Calculated properties

diffusion Monte Carlo on cohesion (with LDA's fixed nodes, against r²SCAN) gives monoclinic SiTeS (space group No. 12) a DMC correction to the cohesive energy of 0.04 eV/atom.
r²SCAN gives a (001)-oriented tetragonal Nb₄SrO₆ surface (space group No. 123) a surface energy per unit area of 1.06 J/m2.
r²SCAN+rVV10 gives triclinic La₃PN₅ (space group No. 2) a mass density of 6.41 g/cc, an energy above the convex hull of competing phases of 48 meV/atom and an E_coh of 5.89 eV/atom.
r²SCAN predicts that hexagonal Ni₅Sc (space group No. 191) has a max. atomic moment of 0.52 μ_B, a μ_0M_s of 0.30 T, an absolute DOS spin polarization at EF of 51 % and an energy advantage of parallel spin alignment over the best alternative arrangement of 24 meV per magnetic atom.
r²SCAN+DMFT at 600 K with a fixed double counting, paramagnetic predicts that L12 Zn₃Mn has a band gap of the paramagnetic state from DMFT of 0.0 eV, a largest instantaneous local magnetic moment along one axis from DMFT of 2.68 μ_B and a largest PM-state long-lived site magnetic moment along one axis calculated with DMFT of 2.20 μ_B.
PBEsol+DMFT at 600 K, paramagnetic gives orthorhombic CrGdB₄ (space group No. 55) a largest instantaneous local magnetic moment along one axis from DMFT of 1.99 μ_B, a largest PM-state long-lived site magnetic moment along one axis calculated with DMFT of 0.43 μ_B and a paramagnetic DFT+DMFT gap of 0.0 eV.
r²SCAN gives Na4Mg(SCN)6 (space group P-31c) a shear modulus of 9 GPa and a Young's modulus of 22 GPa.
the RPA on formation and cohesion (on r²SCAN's orbitals) predicts that tetragonal Pt₃YGe (space group No. 99) has a cohesive energy E_coh from ACFDT-RPA of 5.90 eV/atom and an ACFDT-RPA formation energy of -0.93 eV/atom.
the RPA on formation and cohesion (on r²SCAN's orbitals) gives hexagonal magnesium boron nitride a cohesive energy E_coh from ACFDT-RPA of 4.44 eV/atom and an ACFDT-RPA formation energy of -1.01 eV/atom.
PBEsol with spin-orbit coupling, self-consistent predicts that tetragonal AlNi₄Fe₃ (space group No. 139) has a self-consistent PBEsol magnetocrystalline anisotropy constant K of -0.14 MJ/m³ and a magnetic anisotropy energy per magnetic site calculated self-consistently with PBEsol of -0.012 meV.
r²SCAN gives orthorhombic TiZrC (space group No. 74) an average volume per atom of 15.4 A^3/atom.
r²SCAN predicts that Sc2SnSb (space group Cmcm) has an electrical resistivity of a square nanowire 8 nm wide at 300 K (r2SCAN) of 44.9 μΩ-cm.
r²SCAN+U gives orthorhombic Mn₃Ba₄O₁₀ (space group No. 64) a shear modulus of 57 GPa and a Young's modulus of 145 GPa.
HSE06 predicts that Cs3SiF7 (space group P4/mbm) has a calculated electronic band gap of 7.89 eV.
r²SCANh predicts that antifluorite sodium oxide has a calculated electronic band gap of 3.41 eV.
r²SCAN gives a (001)-oriented tetragonal TiZr₃O₈ surface (space group No. 121) a surface energy per unit area of 1.29 J/m2.